[r2SCAN+rVV10//rev-vdW-DF2] Al(CH3)2F adsorbate on D0₂₃-type ZrAl3(110), Al termination (remark: the same calculation in rev-vdW-DF2 missed its lab check on binding energies; some starts fell apart, so it may be short-lived): free energy of adsorption with harmonic vibrational contributions at 200 °C and 10 Pa = -0.39 eV, free energy of adsorption with harmonic vibrational contributions at 300 °C and 10 Pa = -0.10 eV, free energy of adsorption with harmonic vibrational contributions at 400 °C and 10 Pa = 0.18 eV
[LAK on r2SCAN geometries] indium zinc oxide (amorphous, 2 In per 1 Zn), O atom (bonded to 3 In and 1 Zn; to 2 In and 1 Zn without the defect; 3.60 Å from the defect) at interstitial H (charge -1; as a hydroxyl; nearest metals Zn at 2.3 Å, In at 2.5 Å, In at 2.7 Å, In at 2.8 Å and In at 2.9 Å) (remark: such values missed their lab check; a learned potential made the glass; it may ionize in a larger cell; metals trap two of the electrons, and in HSE06 such forms are almost never as stable as charge +1): ¹⁷O quadrupolar coupling constant C_Q = -2.90 MHz